First-principles data

Crystal & Space group & System & Method & Result \\
\hline
Ba3ZnHgP4 & Cm & - & AM05 & volume per atom 26.0 Å3/atom \\
Ge3Si6C & R3m, rhombohedral & (11-20) facet, film thickness 3.7 Å & HSE06 & theoretical E_g (direct) 1.111 eV \\
anticotunnite Mg2Si & - & As_Si center, on 1 of 16 sublattice sites & r2SCAN & a 7.016 Å; unit-cell parameter b 4.197 Å; lattice constant c 7.981 Å; mean distance between the dopant and its 9 nearest neighbours 2.900 Å; atomic volume change ΔΩ/Ω_0 0.190 % \\
NbTaHfN3 & P3m1, trigonal & V_Ta[0] center (site 2 of 2), 48 atoms/cell & HSE06 & density of states N(E) averaged over approximately E_F ± 0.4 eV 0.211 states/eV per atom \\